DFT results

| Formula | Symmetry | Case | Method | Remark | Result |
|---|---|---|---|---|---|
| AgMg2GaSe4 | Pmn21 | - | GGA-PBEsol | - | atomic volume 25 A^3/atom |
| tetragonal ordered Sn$_{0.5}$Ge$_{0.5}$O$_{2}$ | P$\bar{4}$2$_{1}$m | (100) surface plane, 9.2 Å film | GGA-PBE | - | theoretical band gap E$_{g}$ 1.7 eV |
| Li4SrN2 | I41/amd | - | WC | - | C$_{13}$ 26.14 GPa; C$_{33}$ 119.1 GPa; C$_{44}$ 23.89 GPa; VRH Poisson's ratio 0.267; polycrystalline longitudinal sound velocity 6.418 km/s; transverse sound velocity v$_{t}$ of the polycrystalline aggregate 3.618 km/s |
| ε-Fe$_{3}$Ge | - | (0001) surface plane, 8.3 Å film | GGA-PBE | - | density of states within about 0.2 eV of the Fermi energy 0.734 states/eV per atom; DOS spin polarization near E$_{F}$ -18.77 %; maximum local spin moment 2.231 μ_B |
| trigonal Mo$_{2}$SSe$_{2}$Te | P3m1 | As$_\text{Se}$ center (site 1 of 2), 25% As | PBE+D3(BJ) | - | lattice parameter a 3.269 angstrom; cell parameter along the c axis 12.81 angstrom; average bond length at the dopant site (3 nearest neighbors) 2.560 angstrom; change in average atomic volume -1.352 % |
| trigonal Ta$_{6}$C$_{2}$N | P312 | (11$\bar{2}$0) surface plane, 10.8 Å film | GGA-PBEsol | - | theoretical band gap E$_{g}$ 0.0 eV |
| tetragonal AlCuCoV | P4mm | (110) surface plane, 3.9 Å film | GGA-PBE | - | density of states within about 0.2 eV of the Fermi energy 1.093 states/eV per atom; maximum local spin moment 0.000 μ_B |
| cubic Ag$_{4}$GdLi$_{3}$ | Im$\bar{3}$m | - | PET-OMat-S (machine-learned potential) | - | compression modulus 42 GPa |
| triclinic Ge$_{6}$STe$_{5}$ | P1 | Ga$_\text{Ge}$ center (site 4 of 6), 1 in 12 | PET-OMat-S (machine-learned potential) | - | energy of substitution -0.2 eV |
| monoclinic Pb$_{3}$TaScGe | C2 | - | GGA-PBE | - | theoretical band gap E$_{g}$ 0.0 eV |
| B6N3AsP2 | P31m | - | GGA-PBEsol | - | atomic volume 9 A^3/atom |
| hexagonal thallous arsenate | P6$_{3}$ | Si$_\text{As}$ center, 1 in 4 | GGA-PBE | doubtful | energy of substitution -2.9 eV |